Computed values

rev-vdW-DF2 on r2SCAN+rVV10 geometries run on methyl-terminated OSG (SiCOH) with Me/Si ≈ 0.67 (Si₂₇C₁₈O₄₅H₅₄ cell), one HF molecule (remark: not checked against measurements; the glass is a bond-switching model; in some cells what the saddle joins is unconfirmed, or a lower path may be missing, or the top is approximate, as no saddle converged, or the gas only turns or shifts at the saddle, or one of the path's saddles is unconfirmed, so the barrier may be too low) finished: permeation energy barrier ΔE_perm (top of the easiest pathway through the glass, with the free gas as zero), median value for 5 cells = -0.15 eV, 5-cell median of the bottleneck energy on the easiest diffusion path through the glass, relative to the most stable site = 0.41 eV
r2SCAN+rVV10 run on hydrogen-free silicon oxycarbide glass with 9 atomic percent carbon (simulated as Si₄₂C₁₀O₆₄), one H2O molecule, bottleneck geometry for a single cell: centre to nearest atom of the empty glass 1.54 Å, ring composition 7 Si, 2 C and 5 O, shortest guest–glass separation H···O 1.69 Å (remark: not checked against measurements; the glass is a bond-switching model; for the intact gas, which may also react with the glass) finished: bottleneck energy of the easiest permeation path through the glass, relative to the permeant in vacuum = 0.75 eV, diffusion energy barrier ΔE_diff (top of the easiest pathway through the glass, with the lowest-energy site as zero) = 1.35 eV, permeation-barrier zero-point correction ΔE_ZPE = 0.12 eV
r2SCAN on r2SCAN+rVV10 geometries run on amorphous HfSiO4, one He atom (remark: not checked against measurements; a learned potential made the glass) finished: permeation energy barrier ΔE_perm (top of the easiest pathway through the glass, with the free gas as zero), median value for 5 cells = 0.53 eV, 5-cell median of the bottleneck energy on the easiest diffusion path through the glass, relative to the most stable site = 0.51 eV
rev-vdW-DF2 on r2SCAN+rVV10 geometries run on amorphous Si4O5N2, one CH4 molecule, at one cell's bottleneck, in a ring of 6 Si, 1 N and 5 O atoms, centred 1.97 Å from the nearest atom of the undisturbed glass, closest contact H to N 2.04 Å (remark: not checked against measurements; a learned potential made the glass) finished: bottleneck energy of the easiest permeation path through the glass, relative to the permeant in vacuum = 2.79 eV, diffusion energy barrier ΔE_diff (top of the easiest pathway through the glass, with the lowest-energy site as zero) = 3.06 eV
r2SCAN+rVV10 run on amorphous SiOCN containing 11 atomic percent hydrogen (modeled as Si₄₀O₄₀N₁₈C₁₀H₁₄), one CH4 molecule, at one cell's bottleneck, in a ring of 8 Si, 1 C, 2 N and 5 O atoms, centred 2.04 Å from the nearest atom of the undisturbed glass, closest contact H to H 1.89 Å (remark: not checked against measurements; the glass is a bond-switching model) finished: bottleneck energy of the easiest permeation path through the glass, relative to the permeant in vacuum = 0.54 eV, diffusion energy barrier ΔE_diff (top of the easiest pathway through the glass, with the lowest-energy site as zero) = 0.88 eV, permeation-barrier zero-point correction ΔE_ZPE = 0.12 eV
rev-vdW-DF2 on r2SCAN+rVV10 geometries run on densified form of amorphous SiO₂, one N2 molecule, bottleneck of one cell, ring = 8 Si + 8 O, d(bottleneck center–nearest atom) = 1.66 Å in the unperturbed host, guest–host d_min = 2.49 Å for N···O (remark: not checked against measurements; the glass is a bond-switching model) finished: bottleneck energy of the easiest permeation path through the glass, relative to the permeant in vacuum = 2.03 eV, diffusion energy barrier ΔE_diff (top of the easiest pathway through the glass, with the lowest-energy site as zero) = 2.08 eV
PBE0-D3(BJ) on r2SCAN+rVV10 geometries run on borophosphosilicate glass with three B and two P to 14 Si (modelled as Si28B6P4O75), one CO2 molecule (remark: not checked against measurements; the glass is a bond-switching model) finished: permeation energy barrier ΔE_perm (top of the easiest pathway through the glass, with the free gas as zero), median value for 5 cells = 0.98 eV, 5-cell median of the bottleneck energy on the easiest diffusion path through the glass, relative to the most stable site = 1.36 eV
PBE0-D3(BJ) on r2SCAN+rVV10 geometries run on amorphous SiBCN with 8% H (modelled as Si28B24N54C8H10), one Kr atom, at one cell's bottleneck, in a ring of 4 Si, 3 B and 7 N atoms, centred 1.6 Å from the nearest atom of the undisturbed glass, closest contact Kr to B 2.17 Å (remark: not checked against measurements; the glass is a bond-switching model) finished: bottleneck energy of the easiest permeation path through the glass, relative to the permeant in vacuum = 5.55 eV, diffusion energy barrier ΔE_diff (top of the easiest pathway through the glass, with the lowest-energy site as zero) = 5.61 eV
r2SCAN on r2SCAN+rVV10 geometries run on a-Si₂N₂O, one He atom, bottleneck geometry for a single cell: centre to nearest atom of the empty glass 1.97 Å, ring composition 6 Si, 5 N and 1 O, shortest guest–glass separation He···O 2.09 Å (remark: not checked against measurements; a learned potential made the glass) finished: bottleneck energy of the easiest permeation path through the glass, relative to the permeant in vacuum = 0.78 eV, diffusion energy barrier ΔE_diff (top of the easiest pathway through the glass, with the lowest-energy site as zero) = 0.79 eV
PBE0-D3(BJ) on r2SCAN+rVV10 geometries run on organosilica glass (SiCOH) with Si:CH3 = 3:1 (model composition Si₃₀C₁₀O₅₅H₃₀), one triplet O2 molecule, passing through one cell's bottleneck ring (8 Si, 8 O), centered 1.38 Å from the nearest glass atom before insertion, nearest contact O···H = 2.36 Å (remark: not checked against measurements; the glass is a bond-switching model; the search can miss sites where the gas takes an electron or reacts) finished: bottleneck energy of the easiest permeation path through the glass, relative to the permeant in vacuum = 0.61 eV, diffusion energy barrier ΔE_diff (top of the easiest pathway through the glass, with the lowest-energy site as zero) = 0.80 eV
r2SCAN+rVV10 run on amorphous silicon oxyfluoride (SiOF) whose F atomic fraction is 7% (represented by Si₃₆F₈O₆₈), one HF molecule, bottleneck of one cell, ring = 7 Si + 7 O, d(bottleneck center–nearest atom) = 2.06 Å in the unperturbed host, guest–host d_min = 1.77 Å for H···O (remark: not checked against measurements; the glass is a bond-switching model) finished: bottleneck energy of the easiest permeation path through the glass, relative to the permeant in vacuum = -0.05 eV, diffusion energy barrier ΔE_diff (top of the easiest pathway through the glass, with the lowest-energy site as zero) = 0.45 eV, permeation-barrier zero-point correction ΔE_ZPE = 0.07 eV
r2SCAN+rVV10 run on hydrogenated amorphous carbon (a-C:H) with 36% H (modelled as C96H54), one Kr atom, at one cell's bottleneck, in a ring of 17 C atoms, centred 1.51 Å from the nearest atom of the undisturbed glass, closest contact Kr to H 2.21 Å (remark: not checked against measurements; the glass is a bond-switching model) finished: bottleneck energy of the easiest permeation path through the glass, relative to the permeant in vacuum = 3.17 eV, diffusion energy barrier ΔE_diff (top of the easiest pathway through the glass, with the lowest-energy site as zero) = 3.06 eV, permeation-barrier zero-point correction ΔE_ZPE = 0.02 eV
rev-vdW-DF2 on r2SCAN+rVV10 geometries run on a-Al₃O₃N, one H2 molecule (remark: not checked against measurements; a learned potential made the glass; for the intact gas, which may also react with the glass) finished: permeation energy barrier ΔE_perm (top of the easiest pathway through the glass, with the free gas as zero), median value for 5 cells = 2.20 eV, 5-cell median of the bottleneck energy on the easiest diffusion path through the glass, relative to the most stable site = 1.83 eV
rev-vdW-DF2 on r2SCAN+rVV10 geometries run on amorphous ZrO2, one Kr atom, at one cell's bottleneck, in a ring of 5 Zr and 5 O atoms, centred 1.12 Å from the nearest atom of the undisturbed glass, closest contact Kr to O 2.48 Å (remark: not checked against measurements; a learned potential made the glass; bonds of the glass change; one of the path's saddles is unconfirmed, so the barrier may be too low; a lower path may be missing) finished: bottleneck energy of the easiest permeation path through the glass, relative to the permeant in vacuum = 5.93 eV, diffusion energy barrier ΔE_diff (top of the easiest pathway through the glass, with the lowest-energy site as zero) = 4.25 eV
PBE0-D3(BJ) on r2SCAN+rVV10 geometries run on phosphosilicate glass with one P to eight Si (modelled as Si32P4O74), one triplet O2 molecule, at one cell's bottleneck, in a ring of 6 Si, 1 P and 7 O atoms, centred 1.99 Å from the nearest atom of the undisturbed glass, closest contact O to O 2.48 Å (remark: not checked against measurements; the glass is a bond-switching model; the search can miss sites where the gas takes an electron or reacts) finished: bottleneck energy of the easiest permeation path through the glass, relative to the permeant in vacuum = 1.00 eV, diffusion energy barrier ΔE_diff (top of the easiest pathway through the glass, with the lowest-energy site as zero) = 1.22 eV
rev-vdW-DF2 on r2SCAN+rVV10 geometries run on hydrogenated a-SiCN containing 39 atom % H (Si₃₆N₂₂C₂₈H₅₄ supercell), one H2 molecule, bottleneck of one supercell, Si13C10N3 ring, centered 1.99 Å from the nearest atom of the pristine host, shortest guest–host distance 2.13 Å for H···H (remark: not checked against measurements; the glass is a bond-switching model) finished: bottleneck energy of the easiest permeation path through the glass, relative to the permeant in vacuum = 0.24 eV, diffusion energy barrier ΔE_diff (top of the easiest pathway through the glass, with the lowest-energy site as zero) = 0.39 eV
r2SCAN+rVV10 run on hydrogenated amorphous silicon nitride (SiN:H) with 20% H (modelled as Si44N62H26), one H2 molecule, at one cell's bottleneck, in a ring of 6 Si and 6 N atoms, centred 1.72 Å from the nearest atom of the undisturbed glass, closest contact H to H 1.76 Å (remark: not checked against measurements; the glass is a bond-switching model) finished: bottleneck energy of the easiest permeation path through the glass, relative to the permeant in vacuum = 1.48 eV, diffusion energy barrier ΔE_diff (top of the easiest pathway through the glass, with the lowest-energy site as zero) = 1.53 eV, permeation-barrier zero-point correction ΔE_ZPE = 0.17 eV
r2SCAN+rVV10 run on hydrogenated a-SiCN containing 21 atom % H (Si₄₆N₃₂C₂₆H₂₈ supercell), one H2O molecule, bottleneck geometry for a single cell: centre to nearest atom of the empty glass 1.68 Å, ring composition 9 Si, 4 C and 5 N, shortest guest–glass separation H···N 1.52 Å (remark: not checked against measurements; the glass is a bond-switching model; for the intact gas, which may also react with the glass) finished: bottleneck energy of the easiest permeation path through the glass, relative to the permeant in vacuum = 0.62 eV, diffusion energy barrier ΔE_diff (top of the easiest pathway through the glass, with the lowest-energy site as zero) = 1.38 eV, permeation-barrier zero-point correction ΔE_ZPE = 0.09 eV
PBE0-D3(BJ) on r2SCAN+rVV10 geometries run on Si₃₂C₁₆O₄₈H₃₂ model of organosilicate glass (SiCOH) in which one bridge in four is CH₂, one CO2 molecule, at the bottleneck of one cell, ring of 9 Si, 1 C and 8 O atoms, centered 2.24 Å from the nearest atom of the unperturbed glass, shortest contact O–H 2.08 Å (remark: not checked against measurements; the glass is a bond-switching model; a lower path may be missing) finished: bottleneck energy of the easiest permeation path through the glass, relative to the permeant in vacuum = 0.95 eV, diffusion energy barrier ΔE_diff (top of the easiest pathway through the glass, with the lowest-energy site as zero) = 1.36 eV
rev-vdW-DF2 on r2SCAN+rVV10 geometries run on a-InGaZnO₄, one H2 molecule, one cell's bottleneck, ring composition 2 Ga, 1 In, 2 Zn, 5 O, center 1.55 Å from the nearest unperturbed host atom, shortest guest–host distance 1.86 Å (H–O) (remark: not checked against measurements; a learned potential made the glass; bonds of the glass change; for the intact gas, which may also react with the glass) finished: bottleneck energy of the easiest permeation path through the glass, relative to the permeant in vacuum = 1.76 eV
rev-vdW-DF2 on r2SCAN+rVV10 geometries run on amorphous BN with sp² bonding, one Ne atom (remark: not checked against measurements; the glass is a bond-switching model) finished: permeation energy barrier ΔE_perm (top of the easiest pathway through the glass, with the free gas as zero), median value for 5 cells = 1.53 eV
r2SCAN+rVV10 run on amorphous AlN, one Kr atom, at one cell's bottleneck, centred 1.99 Å from the nearest atom of the undisturbed glass, closest contact Kr to Al 2.35 Å (remark: not checked against measurements; a learned potential made the glass; bonds of the glass change; a lower path may be missing) finished: bottleneck energy of the easiest permeation path through the glass, relative to the permeant in vacuum = 8.57 eV, diffusion energy barrier ΔE_diff (top of the easiest pathway through the glass, with the lowest-energy site as zero) = 4.26 eV, permeation-barrier zero-point correction ΔE_ZPE = 0.03 eV
r2SCAN+rVV10 run on amorphous Ta2O5, one H2 molecule, at one cell's bottleneck, in a ring of 5 Ta and 5 O atoms, centred 1.48 Å from the nearest atom of the undisturbed glass, closest contact H to O 2.12 Å (remark: not checked against measurements; a learned potential made the glass) finished: bottleneck energy of the easiest permeation path through the glass, relative to the permeant in vacuum = 1.02 eV, diffusion energy barrier ΔE_diff (top of the easiest pathway through the glass, with the lowest-energy site as zero) = 1.11 eV, permeation-barrier zero-point correction ΔE_ZPE = 0.14 eV
rev-vdW-DF2 on r2SCAN+rVV10 geometries run on organosilicate glass (SiCOH) with one methyl group to each Si (modelled as Si22C22O33H66), one H2 molecule, at one cell's bottleneck, centred 1.74 Å from the nearest atom of the undisturbed glass, closest contact H to H 2.20 Å (remark: not checked against measurements; the glass is a bond-switching model) finished: bottleneck energy of the easiest permeation path through the glass, relative to the permeant in vacuum = 0.09 eV, diffusion energy barrier ΔE_diff (top of the easiest pathway through the glass, with the lowest-energy site as zero) = 0.20 eV